Simulation summary

According to harmonic transition-state theory on optB88-vdW//rev-vdW-DF2, the reaction Ru(CH2CHCHCH2)(PhEt)* → Ru(PhEt)* + CH2CHCHCH2* on Ru(0001) (PhEt: ethylbenzene) (remark: the same calculation in rev-vdW-DF2 missed its lab check on barriers; DFT didn't follow the whole path) has a log10 of the forward rate constant in s⁻¹ at 200 °C of 7.0, a log10 of the forward rate constant in s⁻¹ at 300 °C of 7.9, a log10 of the forward rate constant in s⁻¹ at 400 °C of 8.6, a log₁₀(k_−1/s⁻¹), reverse step, per site with θ = 1 for each reacting adsorbate, T = 300 °C of -0.3 and a common logarithm of the reaction probability per molecule striking the surface from the gas at 300 °C of 0.0.

According to harmonic transition-state theory on RPBE//rev-vdW-DF2, CH3CH2OH* dissociation to CH2CH2OH* + H* at the (110) surface of molybdenum has a log10 of the forward rate constant in s⁻¹ at 200 °C of 4.0, a log10 of the forward rate constant in s⁻¹ at 300 °C of 5.4, a log10 of the forward rate constant in s⁻¹ at 400 °C of 6.4, a log₁₀(k_−1/s⁻¹), reverse step, per site with θ = 1 for each reacting adsorbate, T = 300 °C of 3.7 and a common logarithm of the reaction probability per molecule striking the surface from the gas at 300 °C of -10.5.